At the transition-state theory on rev-vdW-DF2//r2SCAN+rVV10 level, the reaction Hf(NMe2)4 → HfC8H24N4(H)* (in which the surface's O-H bond parts, with what it took from the surface in brackets; Hf(NMe2)4 = tetrakis(dimethylamido)hafnium) at a full inhibitor layer of 1,2,4-triazole (bound by triazole + OH* → C2H2N3* + H2O; 4.2 per nm²) on amorphous HfO2 film surface with an areal OH density of 6.7/nm² (1.19 nm² surface unit cell, gas-phase pressure of 10 Pa) (remark: not checked against measurements; one patch of a glass that a learned potential made; the product can fall back, so it assumes a further step that takes 1 s; with estimated vibrations) shows a log10 of the net rate per site in s⁻¹ at 150 °C, for this reaction in the absence of competing ones of -0.7, a log10 of the net rate per site in s⁻¹ at 250 °C, for this reaction in the absence of competing ones of -4.6 and a log10 of the net rate per site in s⁻¹ at 350 °C, for this reaction in the absence of competing ones of -7.2.
At the optB88-vdW//r2SCAN+rVV10 level, the reaction MoF6 → MoF5* + F* at a full inhibitor layer of acetylacetone (enol) (bound by Hacac → C5H7O2* + ½ H2; 2.7 per nm²) on bare tungsten(110) (supercell area of 1.48 nm²) (remark: not checked against measurements; the inhibitors move aside, over an unknown barrier; the top may be a constrained point on the way into the layer) shows a saddle-point energy relative to the isolated reactants of -0.62 eV and an inhibitor-induced shift in transition-state energy (inhibited minus uninhibited surface, each at its best site) of 2.08 eV.